According to DFT-PBE, Sr3CuFe2O6 in P4/mmm has a density of states within about 0.4 eV of the Fermi energy of 0.426 states/eV per atom, a spin polarization near the Fermi level of -58.94 % and a maximum local spin moment of 2.727 μB. At the DFT (LDA) level, Mo1 Si8 W3 in C2/m, #12 shows a density of states within about 0.4 eV of the Fermi energy of 0.130 states/eV per atom. At the DFT-PBEsol level, Sb8Se3Te in P3m1 (-2.4% biaxial strain in the (0001) plane) (remark: doubtful) shows a density of states within about 0.4 eV of the Fermi energy of 0.412 states/eV per atom. At the r²SCAN+rVV10 level, SnGe2Sb2Se6 in R3m shows a density of states within about 0.4 eV of the Fermi energy of 0.165 states/eV per atom. At the r²SCAN+rVV10 level, Ca1 O8 Sb2 Sr2 Zn2 in I4/mmm, #139 shows a density of states within about 0.4 eV of the Fermi energy of 0.116 states/eV per atom. According to DFT-PBEsol, S1 Se3 Sn6 Te2 in C2/m, #12 (in the Ge₆SSe₃Te₂ lattice) has a density of states within about 0.4 eV of the Fermi energy of 0.194 states/eV per atom. At the DFT-PBE level, Cu3 Na1 Ru2 S6 in C2/m, #12 shows a density of states within about 0.4 eV of the Fermi energy of 0.530 states/eV per atom. At the DFT (LDA) level, Au4 In7 Sb1 in Amm2, #38 (at 3 GPa) shows a density of states within about 0.4 eV of the Fermi energy of 0.305 states/eV per atom.